| Formula | Space group | Theory | Remark | Bulk over shear modulus | Longitudinal sound speed [km/s] | Transverse sound speed [km/s] | Mean sound speed [km/s] | Debye temperature [K] | Minimum lattice thermal conductivity [W/(m K)] |
|---|---|---|---|---|---|---|---|---|---|
| Al12 Co1 Cr1 | Amm2, #38 | DFT-r2SCAN | metallic, and in good metals electrons carry most of the heat | 1.60 | 7.58 | 4.43 | 4.91 | 593 | 1.5 |